scalar-relativistic LDA run on free pair of neutral zinc and xenon atoms, lowest electronic state found, classical scattering by the repulsive part of the potential, by centre-of-mass energy (remark: not checked against measurements) finished: MTCS at 100 eV = 4.60 Å², MTCS at 300 eV = 2.89 Å², MTCS at 1000 eV = 1.62 Å², MTCS at 3000 eV = 0.853 Å²
scalar-relativistic LDA run on an isolated pair of neutral V and Re atoms, lowest electronic state found, classical scattering by the repulsive part of the potential, by centre-of-mass energy (remark: not checked against measurements) finished: MTCS at 100 eV = 3.77 Å², MTCS at 300 eV = 2.55 Å², MTCS at 1000 eV = 1.50 Å², MTCS at 3000 eV = 0.819 Å²
scalar-relativistic LDA run on free pair of neutral silicon and tellurium atoms, lowest electronic state found, classical scattering by the repulsive part of the potential, by centre-of-mass energy (remark: not checked against measurements) finished: MTCS at 100 eV = 4.10 Å², MTCS at 300 eV = 2.43 Å², MTCS at 1000 eV = 1.25 Å², MTCS at 3000 eV = 0.595 Å²
scalar-relativistic Hartree-Fock run on free pair of neutral neon and gold atoms, lowest electronic state found, classical scattering by the repulsive part of the potential, by centre-of-mass energy (remark: not checked against measurements) finished: MTCS at 100 eV = 3.57 Å², MTCS at 300 eV = 2.16 Å², MTCS at 1000 eV = 1.11 Å², MTCS at 3000 eV = 0.549 Å²
scalar-relativistic r2SCAN run on an isolated pair of neutral Ru and Ba atoms, lowest electronic state found, classical scattering by the repulsive part of the potential, by centre-of-mass energy (remark: not checked against measurements) finished: MTCS at 100 eV = 5.13 Å², MTCS at 300 eV = 3.47 Å², MTCS at 1000 eV = 1.98 Å², MTCS at 3000 eV = 1.08 Å²
scalar-relativistic LDA run on free pair of neutral ruthenium and indium atoms, lowest electronic state found, classical scattering by the repulsive part of the potential, by centre-of-mass energy (remark: not checked against measurements) finished: MTCS at 100 eV = 5.12 Å², MTCS at 300 eV = 3.29 Å², MTCS at 1000 eV = 1.86 Å², MTCS at 3000 eV = 1.02 Å²
scalar-relativistic r2SCAN run on free pair of neutral oxygen and sulfur atoms, lowest electronic state found, classical scattering by the repulsive part of the potential, by centre-of-mass energy (remark: not checked against measurements) finished: MTCS at 100 eV = 1.99 Å², MTCS at 300 eV = 1.17 Å², MTCS at 1000 eV = 0.483 Å², MTCS at 3000 eV = 0.192 Å²
scalar-relativistic MP2 run on free pair of neutral barium and iridium atoms, lowest electronic state found, classical scattering by the repulsive part of the potential, by centre-of-mass energy (remark: not checked against measurements; less sure, as one determinant describes the pair poorly; far from CCSD(T), as second order isn't enough) finished: MTCS at 1000 eV = 2.26 Å², MTCS at 3000 eV = 1.27 Å²
scalar-relativistic MP2 run on free pair of neutral fluorine and ruthenium atoms, lowest electronic state found, classical scattering by the repulsive part of the potential, by centre-of-mass energy (remark: not checked against measurements) finished: MTCS at 100 eV = 2.70 Å², MTCS at 300 eV = 1.64 Å², MTCS at 1000 eV = 0.860 Å², MTCS at 3000 eV = 0.399 Å²
scalar-relativistic PBE0 run on system of two uncharged Mo atoms in free space, lowest electronic state found, classical scattering by the repulsive part of the potential, by centre-of-mass energy (remark: not checked against measurements) finished: MTCS at 100 eV = 4.33 Å², MTCS at 300 eV = 2.96 Å², MTCS at 1000 eV = 1.74 Å², MTCS at 3000 eV = 0.917 Å²
scalar-relativistic ωB97M-V run on free pair of neutral nickel and thallium atoms, lowest electronic state found, classical scattering by the repulsive part of the potential, by centre-of-mass energy (remark: not checked against measurements) finished: MTCS at 100 eV = 4.70 Å², MTCS at 300 eV = 2.99 Å², MTCS at 1000 eV = 1.68 Å², MTCS at 3000 eV = 0.935 Å²
scalar-relativistic ωB97M-V run on an isolated pair of neutral P and Te atoms, lowest electronic state found, classical scattering by the repulsive part of the potential, by centre-of-mass energy (remark: not checked against measurements) finished: MTCS at 100 eV = 4.34 Å², MTCS at 300 eV = 2.54 Å², MTCS at 1000 eV = 1.31 Å², MTCS at 3000 eV = 0.622 Å²
scalar-relativistic PBE0 run on free pair of neutral phosphorus and palladium atoms, lowest electronic state found, classical scattering by the repulsive part of the potential, by centre-of-mass energy (remark: not checked against measurements) finished: MTCS at 100 eV = 3.61 Å², MTCS at 300 eV = 2.30 Å², MTCS at 1000 eV = 1.19 Å², MTCS at 3000 eV = 0.575 Å²
scalar-relativistic PBE0 run on free pair of neutral phosphorus and rubidium atoms, lowest electronic state found, classical scattering by the repulsive part of the potential, by centre-of-mass energy (remark: not checked against measurements) finished: MTCS at 100 eV = 4.00 Å², MTCS at 300 eV = 2.31 Å², MTCS at 1000 eV = 1.09 Å², MTCS at 3000 eV = 0.512 Å²
scalar-relativistic LDA run on an isolated pair of neutral S and Mo atoms, lowest electronic state found, classical scattering by the repulsive part of the potential, by centre-of-mass energy (remark: not checked against measurements) finished: MTCS at 100 eV = 3.76 Å², MTCS at 300 eV = 2.33 Å², MTCS at 1000 eV = 1.17 Å², MTCS at 3000 eV = 0.566 Å²
scalar-relativistic CCSD(T) run on an isolated pair of neutral C and V atoms, lowest electronic state found, classical scattering by the repulsive part of the potential, by centre-of-mass energy (remark: not checked against measurements) finished: MTCS at 100 eV = 1.86 Å², MTCS at 300 eV = 1.08 Å², MTCS at 1000 eV = 0.479 Å², MTCS at 3000 eV = 0.191 Å²